compound & system & method & remark & ⁷¹Ga quadrupolar coupling constant C_Q [MHz] \\
\hline
amorphous Ga2O3 & Ga atom (bonded to 4 O at 1.78 to 1.94 Å), defect-free, quenched sample 5 & HSE06 on r²SCAN geometries & such values missed their lab check; a learned potential made the glass; the sign means little, as η is near 1 & -28.0 \\